{"formula": "Ba2ZnPAs", "sg": "P21/m", "xc": "DFT (PBEsol)", "transverse speed of sound in a polycrystal [km/s]": 1.641, "elastic Debye temperature [K]": 175.3}
{"formula": "Al3Ga2In2N7", "sg": "R3m", "xc": "hybrid DFT (HSE06)", "computed widest gap near the Fermi level [eV]": 2.002, "computed gap between filled and empty levels [eV]": 2.002}
{"formula": "Mg5Sb(100)", "sg": "Cmmm", "case": "11.1 Å thick film", "xc": "DFT (PBEsol)", "work function [eV]": 3.7}
{"formula": "VMnYSi2", "sg": "I-4m2", "case": "Mn_V^× center, cell size N_atoms = 25", "xc": "DFT (r2SCAN)", "remark": "doubtful", "density of states within about 0.4 eV of the Fermi level [states/eV per atom]": 0.465, "spin polarisation near the Fermi level [%]": -19.20, "net spin moment of the cell [μB]": 9.377, "largest spin moment on one atom [μB]": 3.201}
{"formula": "GaV2C MAX phase", "case": "Si_Ga center, sublattice concentration 1/8", "xc": "hybrid DFT (HSE06)", "substitution energy [eV]": 0.0}
{"formula": "tungsten(VI) dichloride dioxide (WO2Cl2)", "sg": "Cc", "xc": "HSE12s", "mean electron effective mass [m_e]": 0.70}
{"formula": "LuCoH3", "sg": "Cmcm", "case": "(100) surface, 7.1 Å film", "xc": "DFT (PBEsol)", "computed smallest direct gap [eV]": 0.358}
{"formula": "InAu2La", "sg": "P63/mmc", "xc": "MACE-MPA-0 (machine-learned potential)", "elastic constant C44 [GPa]": 32.54, "Poisson's ratio (Hill average)": 0.337, "longitudinal speed of sound in a polycrystal [km/s]": 3.138, "transverse speed of sound in a polycrystal [km/s]": 1.556, "elastic Debye temperature [K]": 179.3}
{"formula": "Si2Te2I", "sg": "P-1", "case": "sheet, 4 layers", "xc": "rVV10", "cleavage energy [J/m2]": 0.3}
{"formula": "BiLaTe(100)", "sg": "Pnma", "case": "12.0 Å thick film", "xc": "DFT (PBEsol)", "surface energy [J/m2]": 1.0}
{"formula": "Fe3As(10-10)", "sg": "P63/mmc", "case": "4.3 Å thick film", "xc": "PET-OMat-S (machine-learned potential)", "surface energy [J/m2]": 1.0}
{"formula": "Nb2Ta4C5", "sg": "C2/m", "case": "Cl_C center (site 3 of 3), 20% Cl doping", "xc": "DFT (r2SCAN)", "lattice constant a [Å]": 5.617, "lattice constant b [Å]": 9.897, "lattice constant c [Å]": 5.568, "mean distance from the doped site to its 6 nearest neighbours [Å]": 2.541, "change in volume per atom [%]": 9.274}
{"formula": "AsSe2", "sg": "C2/m", "case": "sheet, 2 layers", "xc": "HSE06+D3", "remark": "doubtful", "electron affinity [eV]": 3.9}
{"formula": "MnSc3S6", "sg": "R3", "case": "Zr_Sc center (site 1 of 3), sublattice concentration 1/9", "xc": "hybrid DFT (HSE06)", "substitution energy [eV]": -0.8}
{"formula": "IrMnCrSi(110)", "sg": "F-43m", "case": "8.2 Å thick film", "xc": "PBEsol+DMFT", "largest lasting moment of a d shell in the paramagnet [μB]": 3.560, "largest instantaneous moment of a d shell [μB]": 3.723}
{"formula": "orthorhombic YFeO3", "sg": "Pnma", "case": "(001) surface, 5.1 Å film", "xc": "hybrid DFT (HSE06)", "remark": "doubtful: the run may have ended in a false, metastable or unconverged electronic or spin state", "ionization energy [eV]": 6.0}
{"formula": "Nb3Te4", "sg": "P63/m", "case": "Bi substituting for Nb, 1 in 12", "xc": "HSEsol", "density of states within about 0.4 eV of the Fermi level [states/eV per atom]": 0.292}
{"formula": "Co3Ti7", "sg": "P63mc", "case": "H_i^× center, supercell size: 40 atoms, chemical potential limit: Ti-rich", "xc": "DFT (r2SCAN)", "formation energy [eV]": -0.5}
{"formula": "VNbN2(100)", "sg": "Imm2", "case": "5.7 Å thick film", "xc": "DFT (PBEsol)", "work function [eV]": 4.0}
{"formula": "Al3C", "sg": "R-3m", "case": "Ge substituting for Al (12-fold site), 1 in 21", "xc": "SCAN", "remark": "doubtful: it includes the strain energy of another functional's geometry", "substitution energy [eV]": -0.1}
{"formula": "Ga11AlCr2Ti2", "sg": "Fmm2", "xc": "DFT (PBEsol)", "net magnetic moment [μB/atom]": 0.2}
{"formula": "AgMg7Si4", "sg": "Cm", "case": "dopants on mutually distant sites", "xc": "r2SCAN+rVV10", "density of states within about 0.4 eV of the Fermi level [states/eV per atom]": 0.246}
{"formula": "AgNaFr2S2", "sg": "C2/m", "xc": "r2SCAN+rVV10", "remark": "doubtful: it includes the strain energy of another functional's geometry", "energy of mixing from FrAgS and FrNaS in the Cmcm structure [meV/atom]": -10.91}
{"formula": "Ca4SeTe3", "sg": "Cmmm", "case": "As substituting for Se, 1 in 4", "xc": "SCAN+rVV10", "computed widest gap near the Fermi level [eV]": 1.742, "computed gap between filled and empty levels [eV]": 0.000}
{"formula": "Cs2As2P", "sg": "Fmmm", "xc": "hybrid DFT (HSE06)", "formation energy [eV/atom]": -0.5}
{"formula": "Ta3Nb2C2N3", "sg": "P3m1", "case": "Hf substituting for Ta (site 1 of 3), 1 in 12", "xc": "r2SCAN+SOC", "remark": "doubtful: it includes the strain energy of another functional's geometry", "substitution energy [eV]": 0.2}
{"formula": "InCuSrS3", "sg": "Cmcm", "case": "As_S center (6-fold site), sublattice concentration 1/18", "xc": "hybrid DFT (HSE06)", "remark": "doubtful: a hybrid seldom loses a moment, so this one has probably kept a false state from its start", "computed widest gap near the Fermi level [eV]": 1.029, "computed gap between filled and empty levels [eV]": 0.000, "net spin moment of the cell [μB]": 0.000, "largest spin moment on one atom [μB]": 0.000}
{"formula": "InSbS", "sg": "C2/m", "case": "sheet, 1 layer thick", "xc": "mTASK", "electron affinity [eV]": 2.6}
{"formula": "AlIn3As2Sb2(11-20)", "sg": "P3m1", "case": "8.8 Å thick film", "xc": "DFT (r2SCAN)", "surface energy [J/m2]": 0.4}
{"formula": "barium cobaltite (BaCoO3)", "sg": "Cmcm", "xc": "HISS", "net magnetic moment [μB/atom]": 0.6}
{"formula": "SnGeSiO6", "sg": "P312", "case": "(11-20) surface, 7.2 Å film", "xc": "r2SCAN-L", "remark": "doubtful: the cells may differ in a second way, such as a distortion that only some of them made, so their differences needn't come from the stated change", "electron affinity [eV]": 5.4}
{"formula": "Ti3Ni2Au3", "sg": "P-62m", "case": "Hg substituting for Au, 1 in 9", "xc": "SG4", "remark": "doubtful: it includes the strain energy of another functional's geometry", "substitution energy [eV]": 0.6}